Simulation summary

gas-phase reaction HfCpCl3 + HOSiH2OSiH2OH → Hf(OSiH2OSiH2OH)CpCl2 + HCl, second reactant: a molecular model of a pair of neighbouring silanols; surface modeled: silica; ωB97X-D3(BJ); Hf–Cl bond distance (reacting bond, first reactant): 2.35 Å; Mayer bond order in reactant 1 of the Hf–Cl bond involved in the reaction: 1.10; Hf partial charge in the first reactant (Hirshfeld scheme): 0.56 e; reacting H-O bond distance in reactant 2: 0.97 Å; Mayer bond index for the H-O bond that reacts in the second reactant: 0.93
amorphous Ta<sub>2</sub>O<sub>5</sub> with 4.7 OH/nm², reaction [C6H5N]H* + Ru(EtCp)2 → [C6H5N]Ru(EtCp)* + EtCpH (Ru(EtCp)2 = bis(ethylcyclopentadienyl)ruthenium) at a full inhibitor layer of aniline (bound by aniline + OH* → C6H6N* + H2O; 3.9 per nm²), less one molecule per cell,, surface cell area 1.27 nm², p = 10 Pa; transition-state theory on r2SCAN+rVV10 (remark: not checked against measurements; crowded by its periodic images; one patch of a glass that a learned potential made; the slab has a lower form; with estimated vibrations); log10 of the prefactor of the reaction from the adsorbed state in s⁻¹ at 250 °C: 12.0; base-10 logarithm of the unimolecular rate constant from the adsorbed state in s⁻¹ at 250 °C: -13.4
bare (0001) β-Si<sub>3</sub>N<sub>4</sub>, surface Si atom (bonded to 3 N, and to S of the adsorbate; 0.1 Å below the adsorbate-free surface's top heavy atom) beside reacted H2S (split into SH (on Si) and H (on N)), adsorbed at a surface density of 0.67 × 10¹⁴ per cm²; r2SCAN+rVV10 (remark: the surface is metastable, as it has a lower form; other products may be lower); shortest Si–N bond: 1.72 Å; max. Si-N bond distance: 1.80 Å; length of the Si-S bond to the adsorbed species: 2.10 Å
wurtzite GaN (P6<sub>3</sub>mc), F-Ge pair (F<sub>i</sub>–Ge<sub>Ga</sub>), lowest-energy structure taken separately for each charge; r²SCAN (remark: the pair may not be bound; one charge would lose its carrier to a band; not checked against measurements); (+2/0) CTL above the VBM: -0.40 eV; pressure coefficient of the (+2/0) transition level relative to the valence band maximum: -17 meV/GPa; linear pressure coefficient of E<sub>CBM</sub> − ε(+2/0): 53 meV/GPa
Zn at the fcc Cu Σ17(410)[001] symmetric tilt grain boundary, 1 solute atom per 0.79 nm²; PBEsol (remark: only its sign in r2SCAN was checked against measurements); Rice-Wang strengthening energy per solute atom (positive = strengthening, negative = embrittling), solute left at its as-cleaved site: -0.08 eV
perovskite-structured LaScO<sub>3</sub>, (001) film, 0% biaxial epitaxial strain, Pnma, a<sub>pc</sub> ≤ b<sub>pc</sub>; LDA (remark: the same calculation in PBEsol on the r2SCAN+rVV10 structure missed its lab check); ion-clamped dielectric constant in the a direction: 5.15; optical dielectric constant along the b axis: 5.00; high-frequency dielectric constant along c: 5.15
wurtzite ZnO with Na on 25% of the cation sites and Ga on 25% of the cation sites, stress-free, one quasi-random Zn24Na12Ga12O48 cell, uniform polarization reversal through the layered hexagonal structure; LDA (remark: the same calculation in r2SCAN+rVV10 missed its lab check; real films switch at far lower fields); intrinsic E<sub>c</sub> from the steepest slope of the path (forward): 12.2 MV/cm; backward intrinsic coercive field (maximum-slope estimate from the switching path): 13.6 MV/cm
gas-phase reaction [La(NH2)3]2 → 2 La(NH2)3; a collision-limit estimate on PBE0-D3(BJ) (remark: not checked against measurements); maximum possible log10 k∞ at 200 °C, k∞ in s⁻¹: -4.4; maximum possible log10 k∞ at 300 °C, k∞ in s⁻¹: -0.2; maximum possible log10 k∞ at 400 °C, k∞ in s⁻¹: 2.6
ferromagnetic Ni(100) with one Ni atom at a depth of 5.2 Å replaced by P; RPBE on rescaled rev-vdW-DF2 geometries (remark: the same calculation in rev-vdW-DF2 missed its lab check on pure metals); incorporation energy of P in place of Ni (P supplied by gaseous PH<sub>3</sub> minus 3/2 H<sub>2</sub>, removed atom added to the ferromagnetic Ni crystal): -0.71 eV
amorphous InGaZnO4 of low density (5.53 g/cm³), In atom (neighbours O at 2.07, 2.12, 2.16, 2.51 and 2.55 Å; nearest metal In at 3.14 Å; 2.01 Å from the defect) with the most spin in its sphere at an O vacancy (charge +1; the missing O was bonded to 3 In; nearest metals In at 1.9 Å, In at 2.0 Å, In at 2.6 Å, Ga at 2.9 Å and In at 3.1 Å); LAK on r2SCAN geometries (remark: a learned potential made the glass; this form is never the stable one in HSE06); integrated s spin density within the atom's PAW sphere: 0.084 electrons; atomic p spin population (PAW sphere): 0.073 electrons; on-site d spin population (PAW sphere): 0.003 electrons
rutile TiO2 (P42/mnm), Gd on Ti's site; HSE06 (remark: not checked against measurements); highest thermodynamically stable charge state: 1 e; lowest thermodynamically stable charge state: -1 e
wurtzite AlN, N-N pair (N<sub>i</sub>–N<sub>i</sub>), in the q = +2 charge state; r²SCAN (remark: such values missed their lab check); initial-state ΔE<sub>B</sub>(N 1s), defective minus perfect crystal, for a single atom 3.8 Å from the defect centre (lower signed value of 2 site types there): 1.18 eV; N 1s BE shift vs. defect-free bulk in the initial-state approximation (single atom 3.8 Å from the defect centre, higher-valued of 2 environments at this distance): 1.26 eV; defect-induced change in the 1s binding energy of one nitrogen atom 4.6 Å from the center of the defect (initial-state model, relative to the perfect crystal): 1.23 eV